Computed values

HSE06 run on NaMgIrH₆ (space group F-43m) finished: calculated direct band gap = 5.15 eV, calculated band gap in the presence of spin-orbit coupling = 4.61 eV